Simulation summary

Calculations on NiFe$_{2}$(PO$_{4}$)$_{2}$ in P2$_{1}$ with r2SCAN+U yield an electrons per atom (filled shells, Ni 3d) of 8.2, a band centre from the valence band top (filled shells, Ni 3d) of -3.87 eV, an electrons per atom (filled shells, Fe 3d) of 6.2, a band centre from the valence band top (filled shells, Fe 3d) of -3.29 eV, an electrons per atom (filled shells, P 3p) of 1.0 and a band centre from the valence band top (filled shells, P 3p) of -6.94 eV.